Computed values

According to vdW-DF-cx, the (100) surface of Ga2O3 in Pbcn (3.7 Å film) has an ionization energy of 6.5 eV.
At the HSE06 level, a (100) slab of gadolinium vanadate (about 7 Å thick) shows an ionization energy of 8.3 eV.
At the PBEsol level, the (100) surface plane of Si3C2Ge in Pmn2_1 (9.3 Å film) shows an ionization energy of 5.0 eV.
According to EV93, a nanosheet of TlBeSbCl6 in P3 (2 layers) (remark: doubtful) has an ionization energy of 3.9 eV.
At the rSCAN level, a nanosheet of AlB3N2P2 in Cm (2 layers) (remark: doubtful) shows an ionization energy of 5.6 eV.
At the PBEsol level, the (010) surface plane of Ta2Mn2O7 in C2/m (8.9 Å film) (remark: not the ground state) shows an ionization energy of 5.1 eV.
According to HLE16, the (11-20) surface plane of ZnHg2MgTe4 in R3m (9.0 Å film) has an ionization energy of 6.6 eV.
According to r2SCAN+SOC, the (100) surface of In2Al3P2As3 in C2 (18.2 Å film) has an ionization energy of 4.9 eV.